Q: What does HLE17 give for CdSiN2 in I-42d (-2.4% biaxial strain in the (001) plane)?
A: The mh* (harmonic average over directions) is 1.230 m_0.

Q: What does PBEsol give for Fe3Al (triiron aluminide) in I4/mmm?
A: The a-axis lattice constant is 3.987 angstrom, the unit-cell parameter c is 11.40 angstrom, the ρ is 7.132 g/cm^3, the average nearest-neighbor distance is 2.444 angstrom, the minimum distance from Al to its nearest neighbors is 2.439 angstrom and the first-shell Al bond distance (max.) is 2.462 angstrom.
Measurements on Fe3Al (DO3, Fm-3m) find a density of 6.72 g/cm³ (listed for Cr-containing Fe3Al (about 5% Cr, minor Mo, Nb, Zr, B)).

Q: What does HSE06 give for Hf4InBi in Cmmm?
A: The electronic DOS in a window of about ±0.2 eV centered on the Fermi energy is 0.292 states/eV per atom.

Q: What does HSE06 give for SiO2 (silicon dioxide) in Ama2 (at 4 GPa)?
A: The a-axis lattice constant is 8.091 angstrom, the unit-cell edge length b is 8.560 angstrom, the unit-cell parameter c is 4.757 angstrom, the ρ is 2.423 g/cm^3, the average nearest-neighbor distance is 1.606 angstrom and the minimum distance from O to its nearest neighbors is 1.605 angstrom.
Experiment gives SiO2 (amorphous, fused quartz fiber) at ambient pressure a density of 2.2 g/cm³.

Q: What does r2SCAN give for CaRhIn2 in Cmcm?
A: The ΔHf is -0.63 eV per atom.

Q: What does r2SCAN give for RbAlP in C2/m?
A: The effective mass of electrons is 0.48 m_0.

Task: estimate the r2SCAN+D3(BJ) result for C6H8N2 in P21/c.
Answer: unit-cell edge length b 4.882 angstrom, unit-cell parameter c 10.63 angstrom, ρ 1.316 g/cm^3, average nearest-neighbor distance 1.150 angstrom, β (conventional cell) 105.9 degrees and minimum distance from N to its nearest neighbors 1.331 angstrom

Task: estimate the PBEsol result for RbAgSiCl6 in P312.
Answer: ΔHf -1.17 eV per atom